crystal	space group	case	theory	remark	result
Mg_6 cluster on graphene	-	energetically preferred flat adsorption geometry	r2SCAN+rVV10	the flat form may be barely stable, or a saddle	smallest Mg-Mg separation within the cluster 3.03 Å; d_min to surface C 3.10 Å; net atomic charge summed over the cluster, Bader method 1.19 e; net Hirshfeld spin moment of the cluster 1.0 μ_B; cluster–support adhesion energy, E_adh (gas-phase cluster fixed in the adsorbed geometry as reference, positive for binding) 1.34 eV
freestanding (100)-oriented film of SnO2 in the α-PbO2 structure (Pbcn, 4 cation layers thick)	-	orientation given in the axes of a 4.7 × 5.7 × 5.2 Å cell, both faces clean	r2SCAN+rVV10	not checked against measurements	avg. cation Bader charge, cation layer no. 1 from surface, avg. of both faces 2.44 e; avg. cation Bader charge, cation layer no. 2 from surface, avg. of both faces 2.59 e
aqueous conversion of [In(CH4N2O)(H2O)5]³⁺ (octahedral, singlet, ligand bound by 1 carbonyl O) to [In(CH4N2O)(H2O)6]³⁺ (pentagonal bipyramidal, singlet, ligand bound by 1 carbonyl O)	-	balanced by liquid water; ligand, in any protonation state: urea	r2SCAN-D4/SMD//B3LYP-D4 with no outer waters	not checked against measurements	standard Gibbs energy change at 25 °C 13.2 kJ mol⁻¹
Cl-covered Ge(111)	-	reaction SiH4(g) + Cl* → H* + SiH3Cl(g) (exchange with a surface group; the two bonds swap partners) at a surface Ge atom, in-plane supercell area 1.25 nm²	rev-vdW-DF2//r2SCAN+rVV10	not checked against measurements	activation barrier from the adsorbed state 1.64 eV; ETS − E(separated reactants) 1.51 eV; Ea,rev (from adsorbed products) 1.93 eV; overall activation energy, largest rise from any state to a later one, with desorption included 1.64 eV
Li2CdSn	#225	r2SCAN-optimized geometry	DFT (r2SCAN)	the lattice has imaginary phonons at 295 K in one or more functionals	Sharvin conductance per unit area through the (001) plane 0.554 ×10¹⁵ S/m²; Sharvin conductance per unit area through the (110) plane 0.616 ×10¹⁵ S/m²; Sharvin conductance per unit area through the (111) plane 0.630 ×10¹⁵ S/m²
Y(MeCp)3 adsorbed on α-cristobalite SiO2(101) with 4.9 single silanols per nm²	-	molecular adsorbate, areal density 0.61 nm⁻²	r2SCAN+rVV10	-	adsorbate charge state from Bader charge analysis (net charge, electron gain negative) 0.05 e; adsorption-induced change in vacuum level, ΔE_vac -0.18 eV
monoclinic (P21/c) ZrO2 with Sc on 18.8% of the cation sites and compensating vacancies on 4.69% of the O sites	-	stress-free, one quasi-random Zr26Sc6O61 cell	HSE06 on r2SCAN+rVV10 geometries	not checked against measurements	calculated bandgap (counting any defect levels) 5.26 eV
Ba+Mo co-substituted ZrO2 with the tetragonal P42/nmc structure (cation-site fractions: 6.25% Ba, 6.25% Mo)	-	relaxed lattice parameters and positions (zero stress), one Zr28Ba2Mo2O64 SQS, no configurational averaging	r2SCAN+rVV10	not checked against measurements; the tetragonal cell is distorted, and is tetragonal only on average	tr(ε∞)/3 5.13
4H-SiC (P63mc) doped with aluminum to 3.0×10²¹ cm⁻³ (6.25% of the silicon sites)	-	periodic neutral impurity centers of 3m symmetry, hexagonal site with a first shell of 4 C, pristine r2SCAN lattice vectors, non-SOC calculation	TASK on r2SCAN geometries	not checked against measurements; another form is close in energy, and other methods may prefer it; the mass is rough, as the band is strongly mixed	relative band velocity at EF (doped/undoped, with the dopant-array band-folding correction) 0.81
Cu(111)–Rh(111) junction of two fcc metals	-	layer sequence from the bottom, lattice-matched with 13:12 surface cells, maximum strain of 1.1%, close-packed rows rotated 16° from the crystal below, about 25% of atoms randomly exchanged between the two boundary planes, most stable of 3 small samples	r2SCAN + Landauer transport	this method missed its lab check on sharp joins of pure metals; the mixing is imposed, and needn't be stable; it has moments that may be an artifact	area-normalized resistance 0.648 fΩ m²; electron reflection coefficient R (mean), bottom Cu side incidence 31.9 %; mean electron reflectance for downward incidence from the upper Rh 66.3 %; conductance per area from the Landauer formula 0.7578 ×10¹⁵ S/m²
aqueous BF2-OSi(OH)3 + H2O reaction with H3PO4 assistance (B-O cleavage, borosilicate glass cluster model)	-	microsolvated by 3 extra waters, 1 mol/L etchant, associative route	LC-ωPBE-D3(BJ)/SMD//B3LYP-D4	this method missed its lab check	Gibbs free energy of the reactant complex relative to the separated reactants at 25 °C 16.7 kJ mol⁻¹; ΔG for forming the first intermediate, an adduct, from the separate reactants at 25 °C -21.6 kJ mol⁻¹; relative Gibbs energy of the adduct INT2 (25 °C, separated reactants as zero) -8.4 kJ mol⁻¹; ΔG(TS3, B–O cleavage) vs. separated reactants at 25 °C 18.2 kJ mol⁻¹; relative free energy of the product complex (PC) at 25 °C, with the sum of the isolated reactants set to zero -24.0 kJ mol⁻¹
O2/Ru(10-11)	-	-	rev-vdW-DF2	this method missed its lab check; some starts fell apart, so it may be short-lived	adsorption energy E_ads (negative = bound) -2.42 eV; formation energy w.r.t. H2O(g) + H2(g) 2.43 eV